| compound | space group | system | theory | remark | result |
|---|---|---|---|---|---|
| SiC | P63mc | interstitial Na at the stacking fault (4,1) on (0001), 4H polytype, Zhdanov numbers counted towards the Si face, charge +1 | HSE06 on r2SCAN geometries (VASP) | not checked against measurements; uncertain by about 0.005 eV from the potential step across the fault | E_seg to the most favorable site near the polar fault's center, referenced to the side where the guest is lower in energy (negative = binding) 0.121 eV |
| TiN | Fm-3m | Mn dopant at an Ti lattice site, cation-plane coherent TB on (111), | r2SCAN | not checked against measurements | E_seg at the site nearest the fault plane, negative for binding 0.135 eV; E_seg at the most stable site near the fault, negative for binding -0.015 eV; Δγ per 1% of sites (dilute random solution estimate) 3.3 mJ/m² |
| Os | P6_3/mmc | interstitial nitrogen atom at an I₂-type stacking fault on (0001) | PBEsol on r2SCAN geometries | not checked against measurements | segregation energy at the lowest-energy site in the fault (negative = bound) -1.512 eV |
| ZnS | F-43m | Te_S at the (111) intrinsic stacking fault, in the q = 0 charge state | HSE06 on r2SCAN geometries | not checked against measurements | E_seg at the site nearest the fault plane, negative for binding 0.002 eV; E_seg at the most stable site near the fault, negative for binding -0.001 eV |